{"formula": "Zn2Si2AsP3", "sg": "C2, No. 5", "xc": "Boltzmann equation in r2SCAN", "share of the lattice thermal conductivity that is tunnelling between modes at 300 K by the Boltzmann equation in r2SCAN [%]": 0.35, "ratio of the best direction's lattice thermal conductivity to the worst's at 300 K by the Boltzmann equation in r2SCAN": 1.22, "lattice thermal conductivity in its worst direction at 300 K by the Boltzmann equation in r2SCAN [W/(m K)]": 20.55, "mean width of the phonons, as a share of their frequency, at 300 K by the Boltzmann equation in r2SCAN [%]": 0.71, "mean lattice thermal conductivity at 300 K by the Boltzmann equation in r2SCAN [W/(m K)]": 23.11}
{"formula": "zircon-type terbium chromate(V)", "xc": "DFT-r2SCAN", "density [g/cm³]": 5.73, "energy above competing phases [meV/atom]": -19}
{"formula": "AlZnAsS", "sg": "R3m, No. 160", "xc": "ensemble Monte Carlo (on r2SCAN's valleys corrected by HSE06)", "mean velocity of electrons over their first 50 nm at 100 kV/cm [10⁷ cm/s]": 2.35, "drift velocity of electrons at 100 kV/cm [10⁷ cm/s]": 1.17}
{"formula": "Ga8Sr3", "sg": "Immm, No. 71", "case": "(1 1 0) facet", "xc": "DFT-r2SCAN", "surface energy [J/m2]": 0.89}